Calculated properties

## Nb2Mo3 (I4/mmm)
SevenNet-0 (machine-learned potential) results
remark: without LO-TO splitting
maximum zone-center phonon frequency (no LO-TO splitting): 206 cm^-1

## Ba2BiNbO6 (R-3), (0001) in-plane biaxial strain of -1%
r2SCAN+D3(BJ)-ATM results
V/N: 15.5 Å^3/atom

## PtAl (C2/m)
HISS results
D(E) averaged from about 0.2 eV below to about 0.2 eV above EF: 0.148 states/eV per atom

## HfTe (P-6m2)
DFT-HSE06 results
D(E) averaged from about 0.2 eV below to about 0.2 eV above EF: 0.087 states/eV per atom

## Ag2MnSnSe4 (I-42m)
DFT-PBEsol results
V/N: 25.9 Å^3/atom

## Zr3MoSi2 (Cmmm)
DFT-PBEsol results
computed band gap Eg: 0.00 eV

## V2Ni2PtPd (Pmm2), (100) in-plane biaxial strain of -1.5%
AM05 results
D(E) averaged from about 0.2 eV below to about 0.2 eV above EF: 0.829 states/eV per atom
strain energy: 8.192 meV/atom
average in-plane stress (σxx + σyy)/2 (tensile > 0): -6.658 GPa

## L11 CuNi
DFT-HSE06 results
remark: doubtful
V/N: 11.8 Å^3/atom

## LaLuH4 (P4/nmm), (2,2) superlattice
PBEsol+SOC results
remark: doubtful: it includes the strain energy of another functional's geometry
enthalpy of formation: -0.68 eV/atom

## FrRbK2OBr2 (I4mm)
DFT-PBEsol results
B0: 15 GPa

## IrCu (I41/amd)
DFT-HSE06 results
remark: doubtful: it includes the strain energy of another functional's geometry
enthalpy of formation: 0.20 eV/atom

## NaBaAgHfSe4 (I-4)
r2SCAN+rVV10 results
enthalpy of formation: -1.39 eV/atom

## Au7Cu (Fm-3m)
DFT-HSE06 results
D(E) averaged from about 0.2 eV below to about 0.2 eV above EF: 0.264 states/eV per atom

## LaYCd2 (Fm-3m)
PET-OMat-S (machine-learned potential) results
isotropic aggregate VP: 3.247 km s⁻¹
isotropic aggregate VS: 1.648 km s⁻¹
Debye temperature derived from elastic moduli: 179.5 K

## RhCuTe4 (P2/m)
DFT-r2SCAN results
remark: without LO-TO splitting
maximum zone-center phonon frequency (no LO-TO splitting): 225 cm^-1

## NbRhSn (F-43m)
PBEsol+DMFT results
maximum dynamically screened moment of a d shell in the paramagnetic state: 0.044 μB
largest instantaneous d-shell magnetic moment: 1.740 μB

## BeCN2 (I-4m2)
r2SCAN-L results
electron effective mass: 0.78 m₀

## Ag2InGaSe2Te2 (C2), (001) in-plane biaxial strain of +2%
DFT-HSE06 results
lowest optical phonon frequency at Γ (imaginary shown as negative): 24.53 cm^-1

## tetragonal rutile SnO2
DFT-r2SCAN results
lowest optical phonon frequency at Γ (imaginary shown as negative): 118.4 cm^-1

## AgPtCu (P4/nmm)
MACE-MPA-0 (machine-learned potential) results
B0: 135 GPa

## AgZn2InSe4 (I-42m), -4.5% biaxial strain in the (001) plane
AM05 results
strain energy: 19.98 meV/atom
average in-plane stress (σxx + σyy)/2 (tensile > 0): -2.725 GPa

## In2B4P3Sb3 (P3m1)
DFT-PBEsol results
remark: without LO-TO splitting
maximum zone-center phonon frequency (no LO-TO splitting): 723 cm^-1

## Sr2AlNbO6 (P4/mmm)
DFT-PBEsol results
remark: doubtful
electron effective mass: 0.40 m₀

## Ti2ZnGe (I4/mmm)
DFT-PBEsol results
second-order elastic constant C13: 103.5 GPa
second-order elastic constant C33: 201.1 GPa
second-order elastic constant C44: 114.4 GPa
isotropically averaged Drude plasma energy: 4.253 eV
ħω_p,ab: 4.516 eV
intraband plasma frequency ωp (E ∥ c): 3.672 eV